PBEsol run on Li2Fe3VO8 (P6_3mc) (remark: doubtful) finished: mean density of states in a window of roughly ±0.4 eV centred on EF = 0.598 states/eV per atom, spin polarisation in the vicinity of the Fermi level = -82.23 %, highest spin moment of any atom = 1.129 μ_B
PBEsol run on Ga2BSbAs2 (P3m1), (11-20) surface, 9.7 Å film finished: specific surface energy = 0.7 J/m2
r2SCAN run on L10 NiFe (P4/mmm), Mn on the Fe site (Mn_Fe), site fraction 1/16 finished: mean density of states in a window of roughly ±0.4 eV centred on EF = 0.570 states/eV per atom, spin polarisation in the vicinity of the Fermi level = -54.42 %, total spin moment ms of the cell = 55.98 μ_B, highest spin moment of any atom = 3.337 μ_B
PBE run on (010)-oriented AuCuIn8 surface (C222), d_slab = 11.9 Å finished: mean density of states in a window of roughly ±0.2 eV centred on EF = 0.492 states/eV per atom
r2SCAN run on In2Ga2SbP3 (Cmm2) finished: frequency of the highest optical mode at Γ in the computed cell = 325.5 cm⁻¹, mixing energy relative to In4SbP3 and Ga4SbP3 in the P-43m structure = 24.44 meV atom⁻¹
PBEsol run on tantalum, slab cut parallel to the (111) plane, ~13 Å thick, outermost Ta replaced by Au finished: mean density of states in a window of roughly ±0.2 eV centred on EF = 1.188 states/eV per atom
MEAM (force field) run on MnFe3Co2Ni10 (Pmm2), long dopant–dopant distance (remark: doubtful: the cells may differ in a second way, such as a distortion that only some of them made, so their differences needn't come from the stated change) finished: binding energy Eb of the defect pair (negative for attraction) = 0.005 eV
PBE+D3(BJ) run on 4H-tin disulfide finished: cell volume per atom = 22 A^3/atom
PBE run on SnGe3 (R3m), (11-20) surface, 4.2 Å film, hydrogen-capped finished: surface formation energy with respect to the bulk and H2 molecules = 0.316 J/m2
PBE run on (010)-oriented In4GaPAs4 surface (Imm2), d_slab = 6.3 Å (remark: doubtful: it includes the strain energy of another functional's geometry) finished: specific surface energy = 0.5 J/m2
r2SCAN run on Re3MoO12 (P4/mmm), Cl on the O site (Cl_O) (site 4 of 4), site fraction 1/24 finished: mean density of states in a window of roughly ±0.4 eV centred on EF = 0.239 states/eV per atom
MACE-MPA-0+D3(BJ) (machine-learned potential) run on Ge2HfSiN4O2 (P1) finished: E_f = -1.3 eV per atom
PBE run on (100)-oriented Ba2PdO3 surface (Immm), d_slab = 5.8 Å finished: specific surface energy = 1.1 J/m2
PBEsol run on Si2CGe (I-42d), (110) surface, 8.8 Å film finished: specific surface energy = 1.6 J/m2
r2SCAN run on HfTaC2 (P4/mmm), O on the C site (O_C) (next to 2 Hf and 4 Ta), site fraction 1/16 finished: a-axis length = 3.226 Å, length of lattice vector c = 4.513 Å, ⟨d⟩ from the doped site to its 6 NNs = 2.389 Å, volumetric strain based on volume per atom = 0.269 %
PBEsol run on SrPd2BiP (Fmm2) finished: mean density of states in a window of roughly ±0.4 eV centred on EF = 0.471 states/eV per atom